Simulation summary

cobalt-doped ZnO, rocksalt phase, doping level 4.17% of cation sites, fully relaxed, single Zn$_{46}$Co$_2$O$_{48}$ SQS by r²SCAN+rVV10 (remark: this method missed its lab check; a structure has almost no gap, so the k-mesh may be too coarse) → energy referenced to the wurtzite polymorph 144.9 meV per formula unit
non-crystalline In–Ga–Zn oxide with [In]:[Ga]:[Zn] = 1:3:6, O atom (neighbours Ga at 1.92 Å (which has 4 O), Ga at 2.00 Å (4 O), Zn at 2.06 Å (4 O), Zn at 2.26 Å (4 O); 2.39 Å from the defect) at an O vacancy (charge +2; the missing O was bonded to 1 Ga and 3 Zn; nearest metals Ga at 2.0 Å, Zn at 2.1 Å, Zn at 2.7 Å, Zn at 2.8 Å and Ga at 3.4 Å), broadening = 1 eV, energy calibrated to expt. ZnO peak by LAK with a full core hole on r²SCAN geometries (remark: such values missed their lab check; a learned potential made the glass) → leading-edge position of the O K-edge XAS at σ$_{abs}$ = 0.25 Mb 532.43 eV, O K-edge XAS intensity-weighted average energy (IWAE, 528–548 eV) 538.23 eV, energy of the 1st of 2 peaks in the oxygen K-edge X-ray absorption spectrum 534.9 eV, O K-edge absorption peak energy (2nd of 2 peaks) 545.4 eV
low quartz (silica), (H$_\text{i}$ + F$_\text{O}$) complex, overall spin moment 1 μB when the defect charge is -1, 0 μB when it is -2 by HISS (remark: it has rearranged away from the named sites; one charge is never the lowest (negative U); the pair isn't bound at some charges; this method missed its lab check) → ε(-2/-1) − E$_v$ 7.09 eV, E$_c$ − ε(-2/-1) 1.88 eV
isolated W adatom on Al(111) with 25% Cu in the top layer by r²SCAN+rVV10 (remark: the adatom is metastable, as it's lower once it enters or rearranges the surface; the added element's arrangement is assumed) → place-exchange energy with a surface atom -3.277 eV
amorphous indium gallium oxide with an atomic In:Ga ratio of 3:1, O atom (bonded to 3 In and 1 Ga at 1.92 to 2.23 Å), pristine, quenched model 6 by LAK on r²SCAN geometries (remark: such values missed their lab check; a learned potential made the glass; the sign means little, as η is near 1) → ¹⁷O quadrupolar coupling constant C_Q 1.52 MHz
amorphous indium gallium oxide with an atomic In:Ga ratio of 1:2, O atom (neighbours Ga at 1.82 Å (which has 4 O), Ga at 2.07 Å (6 O), In at 2.12 Å (6 O)), defect-free quenched configuration #2, spectral broadening 1 eV, measured ZnO peak used as the energy calibration standard by r²SCAN with a full core hole (remark: not checked against measurements; a learned potential made the glass) → σ$_{peak}$ (O K-edge absorption, 1st of 3 peaks) 0.88 Mb, maximum cross-section σ$_{max}$ of O K-edge absorption peak 2 of 3 0.92 Mb, oxygen K-edge X-ray absorption cross section at peak 3 of 3 0.85 Mb
H$_3$O⁺-assisted hydrolysis of Ge(OH)$_3$–OGe(OH)$_3$ (a cluster mimicking GeO$_2$) at the Ge–O bond in water, 2 additional explicit H₂O, etchant at 1 mol L⁻¹, associative reaction path by PBE0-D3(BJ)/SMD//B3LYP-D4 (remark: this method missed its lab check; probably too high, as the hydronium must stay beside the bond) → complexation free energy at 25 °C (reactant complex minus separated reactants) 8.8 kJ/mol, G$_{rel}$ of the 1st TS (forming Ge–O bond, 25 °C, zero at separated reactants) 37.4 kJ/mol, G(first intermediate, adduct) − G(separated reactants) at 25 °C 35.1 kJ/mol, Gibbs energy ΔG of the 2nd intermediate (addition complex) relative to the infinitely separated reactants at 25 °C 45.1 kJ/mol, G$_{rel}$ of the product complex (25 °C, reference: infinitely separated reactants) 15.8 kJ/mol
Co [Fm-3m], free-standing 1.27 nm diameter [110] nanowire, 30 atoms per repeat by r²SCAN on rescaled PBEsol geometries → highest atom-resolved magnetic moment 1.98 μB, algebraically smallest magnetic moment on any atom (largest moment defined as positive) 1.82 μB, sum of local magnetic moments per 30-atom cell 56.64 μB
reaction MoCp2Cl2* + Si* → MoCp2Cl* + SiCl* on Mo(110) by harmonic transition-state theory on r²SCAN+rVV10//rev-vdW-DF2 (remark: the same calculation in rev-vdW-DF2 missed its lab check on barriers; an adsorbate's ring lies on the surface, and has nearly left its metal; the barrier may be too low, as DFT didn't follow the whole path; the barrier may be far too high, as the path may not begin at the reactant's lowest pose) → log10 of the reverse rate constant in s⁻¹ at 300 °C, per site at unit coverages -21.9
CoCp(CO)2 adsorbed on hydroxylated wurtzite ZnO(10-10), with 3.0 terminal OH, 3.0 bridging OH and 3.0 H2O per nm², molecularly adsorbed at 0.75 per nm² by RPBE-D3//r²SCAN+rVV10 (remark: not checked against measurements) → adsorption energy E$_{ads}$ (negative = exothermic) -0.62 eV
a-InGaZnO$_4$ cooled at a rate of 270 × 10¹² K/s, Ga atom (bonded to 4 O; 3.14 Å from the defect) at an O vacancy (charge +2; the missing O was bonded to 1 In, 1 Ga and 1 Zn; nearest metals Zn at 1.9 Å, In at 2.2 Å, Zn at 2.5 Å, Ga at 3.1 Å and Zn at 3.4 Å) by DFT-r2SCAN (remark: not checked against measurements; a learned potential made the glass; includes a lasting rearrangement of the glass; without the cell's charged background, about 0.2 eV higher per unit of positive charge; with the core hole its sign may differ) → initial-state Ga 1s core-level shift (CLS) from the mean Ga binding energy in the defect-free film 0.34 eV, initial-state chemical shift of the Ga 1s XPS binding energy from the same atom's defect-free value 0.67 eV
the reaction Cu(hfac)(cod)* → Cu(cyclo[CH2CH2CHCHCH2CHCHCH])(hfac)* + H* on Al-terminated θ-CuAl2(001) precovered with 21.9 Cu per nm², 1.83 nm² cell, cod: 1,5-cyclooctadiene, hfac: hexafluoroacetylacetonate by harmonic transition-state theory on rev-vdW-DF2 (remark: this method missed its lab check on clean surfaces' barriers; the barrier may be far too high, as the path may not begin at the reactant's lowest pose; counts from the reactant's rearranged layer; the top may be too high, as its layer is in a higher form than the reactant's; the layer is metastable; may be too fast, as any rise to the separated fragments isn't counted) → log10 of the reaction probability per gas-surface collision at 300 °C 0.0
the gas-phase dissociation AsH(OiPr)2 → AsH(OiPr) + OiPr by CCSD(T)//ωB97X-D3(BJ) (remark: not checked against measurements) → BDE at 0 K 3.28 eV
MoF5 adsorbed on Si-terminated Mo3Si(110) precovered with 5.9 CH3 per nm², 1.35 nm² cell by rev-vdW-DF2 (remark: the layer rearranges into a higher form than its reference, and a lower one may exist) → d(Mo_ads–Si_surf), shortest 2.37 Å, nearest-neighbor distance from adsorbate Mo to surface Mo 2.70 Å, d(F_ads–Mo_surf), shortest 2.12 Å, d(F_ads–Si_surf), shortest 1.78 Å, maximum Mo-F bond length within the adsorbate 2.16 Å
GaN(0001) with 0.75 ML Cl (three per four top-layer Ga atoms), one impact of a neutral 25 eV Ar atom, normal incidence, aimed at a point 0.1 Å from the middle of the widest gap between the top atoms, trajectory passing 0.89 Å from Ga 0.1 Å below the top and 0.96 Å from N 0.7 Å below the top, slab at 0 K, at peak force on the projectile by DFT-r2SCAN (remark: not checked against measurements; one trajectory, not a mean) → potential energy relative to the slab at rest and the projectile at infinity 12.57 eV
SiMe2(NMe2)2 adsorbed on a free monolayer of WS2, molecularly adsorbed at 0.72 per nm² by rev-vdW-DF2//r²SCAN+rVV10 (remark: not checked against measurements) → adsorption energy E$_{ads}$ (negative = exothermic) -0.51 eV
non-crystalline In–Ga–Zn oxide with [In]:[Ga]:[Zn] = 2:1:3, Zn atom (bonded to 5 O; 2.06 Å from the defect) at an O vacancy (charge +2; the missing O was bonded to 1 In and 3 Zn; nearest metals Zn at 1.9 Å, Zn at 2.1 Å, In at 2.5 Å, Zn at 2.6 Å and Zn at 3.1 Å) by HSE06 on r²SCAN geometries (remark: such values missed their lab check; a learned potential made the glass) → C_Q(⁶⁷Zn) 11.7 MHz
non-crystalline In–Ga–Zn oxide with [In]:[Ga]:[Zn] = 1:4:1, Ga atom (bonded to 5 O at 1.86 to 2.04 Å) (the lower in coupling of 2 such), pristine, quenched model 4 by r²SCAN with semicore states (remark: such values missed their lab check; a learned potential made the glass) → gallium-71 quadrupolar coupling C_Q -21.7 MHz
MoO$_2$Cl$_2$ adsorbed on bare C(100)-(2×1), symmetric-dimer reconstruction, molecularly adsorbed at 0.99 per nm² by rev-vdW-DF2//r²SCAN+rVV10 (remark: the same calculation in r2SCAN+rVV10 missed its lab check; partly dissociated, with a bond stretched by over 18%) → adsorption energy E$_{ads}$ (negative = exothermic) -2.60 eV
gaseous LaCp2Br, name: bromobis(cyclopentadienyl)lanthanum by ωB97M-V without VV10//ωB97X-D3(BJ) → μ 3.81 D
amorphous HfO2 on amorphous In2O3, In atom (bonded to 5 O at 2.03 to 2.50 Å; 2.4 Å from the defect's centre; 3.1 Å into the amorphous In2O3 from the interface) at an O vacancy (charge 0; 1.3 Å into the amorphous In2O3 from the interface) in a stack by r²SCAN ΔSCF on HSE06 geometries (remark: atoms' shifts narrowly missed their lab check; one small model of the interface) → change in the same atom's In 3d binding energy on introducing the defect 0.01 eV
diffusion of the pair of substitutional O and a vacancy on N sites along the Σ7 (21-30) twin boundary in WC-type TaN by DFT-PBEsol (remark: not checked against measurements) → ΔE$_m$ ([0001]) 3.70 eV, ΔE$_m$ ([4$\bar{5}$10]) 4.80 eV, excess migration barrier over bulk for the easiest direction 0.04 eV, migration barrier in the easiest direction minus the bulk's, plus the segregation energy -4.14 eV
corundum (alumina), Hg$_\text{Al}$ defect, overall spin moment 1 μB when the defect charge is 0, 0 μB when it is -1 by DFT-r2SCAN (remark: the carrier changes its orbital on the way; from an extrapolated curve; such barriers missed their lab check, and real ones can be far lower) → classical hole-capture energy barrier from the crossing of the configuration-coordinate curves, initial charge -1 0.05 eV
amorphous indium zinc oxide with an atomic In:Zn ratio of 1:3, In atom (bonded to 6 O at 2.16 to 2.31 Å), pristine, quenched model 6 by r²SCAN with semicore states (remark: such values missed their lab check, which had only other elements; a learned potential made the glass) → quadrupole coupling constant C_Q of ¹¹⁵In 94 MHz